Computed values

C16H15AgClN3 [P-1, No. 2]; r²SCAN+rVV10; electron band mass 15.00 m₀
K2ZnSi [Cmcm]; r2SCAN; electron band mass 0.82 m₀
O8 Sr1 V2 Zr1 [P-3m1, No. 164]; r2SCAN; electron band mass 1.40 m₀
Ag1 K3 O2 [Ibam, No. 72]; r2SCAN; electron band mass 0.75 m₀